We ran HSE06+D3(BJ) on orthorhombic TaW3S4Se4 (Imm2, orthorhombic) (-1.6% (010) biaxial strain) and found that its DOS near E_F (about ±0.4 eV) is 0.219 states/eV per atom, its energy difference ΔE with respect to the unstrained lattice is 8.843 meV/atom and its average in-plane normal stress (+ tensile, − compressive) is -5.022 GPa.
When PbGe4Se3Te2 (I4mm) is calculated with MACE-MPA-0 (machine-learned potential), the enthalpy of formation is -0.2 eV/atom.
We ran rev-vdW-DF2 on Mn2ClI5 (Amm2) and found that its DOS near E_F (about ±0.2 eV) is 0.660 states/eV per atom, its electron spin polarization in an energy window around E_F is 84.42 % and its maximum local spin moment is 3.716 Bohr magnetons.
We ran vdW-DF-cx on rhombohedral Ga6Al2P5Sb3 (R3m, rhombohedral) (remark: doubtful: it includes the strain energy of another functional's geometry) and found that its enthalpy of formation is -0.2 eV/atom.